| formula | case | theory | remark | result |
|---|---|---|---|---|
| orthorhombic CrB(111)/trigonal HfS2(0001) interface | - | r²SCAN+rVV10 | - | minimum interfacial distance 2.40 Å; potential step due to the interface dipole -0.09 eV |
| substitutional B on the Si site at the IrSi(001)/Si(111) interface | 1.3 x 10^14 cm^-2 | r2SCAN meta-GGA | another sort of site lies lower; the contact is strongly strained; an idealized interface; this method failed its lab check | relative energy when substituting for Si in the bulk-like region of Si (main interface site = 0) 0.51 eV; energy at the substitutional site in the sixth Si atomic layer relative to the main interface site 0.46 eV; energy at the substitutional site in the third Si atomic layer relative to the main interface site 0.32 eV; energy at the substitutional site in the second Si atomic layer relative to the main interface site 0.17 eV; E(Si site, 1st atomic layer of Si) − E(main interface site) 0.00 eV; E_rel (Ir site, IrSi atomic layer 2, main interface site = 0) 0.05 eV |